DFT results

Task: estimate the r2SCAN+rVV10 result for the reaction NH2* + H* → NH3(g) (recombinative desorption) at two neighbouring top atoms (Ga-NH2 and Ga-H) on otherwise H-covered GaN(0001), strained by +1.5% in its plane (H on three top atoms in four, 1.08 nm² cell) (remark: this method missed its lab check on barriers).
Answer: energy barrier 1.32 eV, activation energy of the reverse reaction starting from the adsorbed products 0.49 eV and overall energy barrier including desorption (largest rise from any state to a later one) 2.56 eV

Task: estimate the PBEsol result for Al self-diffusion along the Σ11 (332)[1-10] symmetric tilt grain boundary in fcc Al (remark: the same calculation in r2SCAN missed its lab check).
Answer: vacancy formation energy of Al 0.52 eV and Al self-interstitial formation energy 0.49 eV

Task: estimate the r2SCAN-D4//ωB97X-D3(BJ) result for gaseous MoCl4(NEt2)⁺ (singlet, cation of: tetrachloro(diethylamido)molybdenum) (remark: the ion is at best metastable).
Answer: singlet–triplet splitting ΔE_ST (triplet minus singlet, no ZPE) 0.56 eV

Q: What does r2SCAN give for an O atom (bonded to 3 Ga; 2.62 Å from the defect) at an O vacancy holding one H (charge +1; as H on metal; the missing O was bonded to 3 Ga; nearest metals Ga at 1.8 Å, Ga at 1.8 Å, Ga at 2.6 Å, Ga at 3.1 Å and Ga at 3.4 Å) in amorphous Ga2O3 (remark: not checked against measurements; a learned potential made the glass; without the cell's charged background, about 0.2 eV higher per unit of positive charge; with the core hole its sign may differ)?
A: The initial-state O 1s core-level binding energy shift relative to the O average in the defect-free film is 0.07 eV and the initial-state oxygen 1s core-electron binding energy minus that of the same atom without the defect is 0.04 eV.